Computed values

baddeleyite-type HfO$_2$, sulfur–nitrogen complex (S$_{O}$–N$_{O}$), charge 0, spin 1/2, on the O site with 4 Hf at a mean 2.20 Å and the O site with 3 Hf at a mean 2.08 Å, about C1 symmetry by r2SCAN on HSE06 geometries (remark: this charge is never the stable one) -> combined contribution of all hafnium atoms to the net spin magnetisation 0.04 electrons, combined contribution of all nitrogen atoms to the net spin magnetisation 0.43 electrons, combined contribution of all oxygen atoms to the net spin magnetisation 0.14 electrons, combined contribution of all sulfur atoms to the net spin magnetisation 0.37 electrons